With DFT-PBEsol, we obtain for InRhIrTi [I-4m2] a V/N of 15 Å³ per atom. Calculations on zinc sulfide [P3m1] (at 2 GPa) with DFT-HSE06 yield a volume change of -2.495 %. Calculations on ordered YTe0.5S0.5 [P63/mmc] with SCAN (remark: doubtful: it includes the strain energy of another functional's geometry) yield a formation energy of -1.9 eV/atom. With DFT-r2SCAN, we obtain for Cu3Sb [Pm-3m] a formation energy of 0.1 eV/atom. When Cu3Sb (phase not stated) is measured, the formation enthalpy is -2.5 kcal/mol, or -0.0271 eV/atom (298 K). With DFT-PBEsol, we obtain for Hg3ZnSe4 [Amm2] (+1% biaxial strain in the (100) plane) a theoretical band gap Eg of 0.0 eV. Calculations on Sn2TiWSe8 [C2/m] (+1% biaxial strain in the (001) plane) with DFT-r2SCAN yield a unit-cell edge length a of 13.20 angstrom, a b-axis lattice constant of 7.902 angstrom, a cell parameter along the c axis of 7.185 angstrom, a density ρ of 5.839 g/cm^3, an average nearest-neighbour interatomic distance of 2.584 angstrom and a shortest bond length from Sn to its first coordination sphere of 2.751 angstrom. Calculations on Co7Nb6 [R-3m] (on the lattice of Nb6Pd7) with MS1 yield an electronic density of states near the Fermi level (within about 0.4 eV) of 1.232 states/eV per atom, a spin polarization near EF of -6.22 % and a maximum local spin moment of 2.001 μB. With DFT-PBEsol, we obtain for LaY2RhPd2Al3 [Amm2] (+3% uniaxial strain along [001], other dimensions held) an electronic density of states near the Fermi level (within about 0.2 eV) of 0.707 states/eV per atom. Calculations on In2Ba3P4 [C2/c] with DFT-r2SCAN yield a formation energy of -1.0 eV/atom. Calculations on ordered Ge0.125Si0.875 [R-3m] with DFT-r2SCAN yield a unit-cell edge length a of 3.866 angstrom, a cell parameter along the c axis of 75.75 angstrom, a density ρ of 2.736 g/cm^3 and an average nearest-neighbour interatomic distance of 2.362 angstrom. Calculations on Al6Cu2CoIr [P3m1] (+2.25% shear strain between [0001] and [1-100]) with DFT-PBEsol yield an electronic density of states near the Fermi level (within about 0.2 eV) of 0.264 states/eV per atom, a strain energy of 1.945 meV/atom and a shearing stress of 1.871 GPa. With DFT-PBEsol, we obtain for Co2Mn2Y [I4/mmm] (-1% biaxial strain in the (110) plane) (remark: doubtful) a V/N of 14 Å³ per atom.